AuInSTe [R3m] | PET-OMat-S (machine-learned potential) (remark: without LO-TO splitting) | highest zone-center phonon frequency 187 cm⁻¹
Cd3 S2 Se4 Zn3 [No. 156] | SevenNet-0 (machine-learned potential) (remark: without LO-TO splitting) | highest zone-center phonon frequency 268 cm⁻¹